crystal	symmetry	system	functional	result
gallium phosphide (GaP)	No. 216	P recoil, primary knock-on atom with 4 bonds to Ga, initial kinetic energy 20.6 eV, directed along [-0.08 -1 -0.75], 33° from head-on with a bonded neighbor, aimed 0.6 Å wide of the P atom 3.8 Å ahead, one 144-atom simulation at 0 K	r²SCAN molecular dynamics	time at which the potential energy reaches its maximum 154.2 fs; displacement of the primary knock-on atom from its lattice site at maximum potential energy 5.46 Å; d_min(Ga–Ga) reached in the cell 2.42 Å; d_min(Ga–P) reached in the cell 1.67 Å; d_min(P–P) reached in the cell 1.90 Å
molybdenum disulfide (MoS2)	-	S recoil, 2H polytype, bonded to 3 Mo, 150-atom cell at 0 K, r2SCAN+rVV10 lattice, recoil about 3° off [0001] and 47° from a bonded neighbour, impact parameter 0.2 Å to the S atom 3.1 Å ahead, single trajectory at 32.6 eV recoil energy	r²SCAN molecular dynamics	time at which the potential energy reaches its maximum 52.3 fs; displacement of the primary knock-on atom from its lattice site at maximum potential energy 2.80 Å; d_min(Mo–Mo) reached in the cell 2.53 Å; d_min(Mo–S) reached in the cell 1.72 Å; d_min(S–S) reached in the cell 1.48 Å